First-principles data

KVWO₆ in P4₁; DFT-r2SCAN (remark: without LO-TO splitting); maximum zone-center phonon frequency (no LO-TO splitting) 960 1/cm
Be₂SnS₄ in I4̄; DFT-r2SCAN; formation enthalpy -0.84 eV/atom